DFT results

r2SCAN+rVV10 gives pseudomorphic zinc on molybdenum (110) (1 monolayer) a surface work function of 4.47 eV, a shortest interfacial bond length to substrate Mo of 2.66 Å, a Bader charge per atom in the first layer of -0.09 e and a layer-resolved Hirshfeld spin moment per atom of the top layer, absolute value of 0.00 Bohr magnetons. rev-vdW-DF2//r2SCAN+rVV10 gives the removal of one surface atom as SiCl(g) on Si(100)-(2×1) with one OH and one H on each dimer, all OH on the same side of the dimer row, after replacing 1.7 OH per nm² by Cl (1.18 nm² cell) (remark: not checked against measurements; an upper bound) a lowest removal energy found among the sites, with any ligands supplied by the surface of 5.77 eV.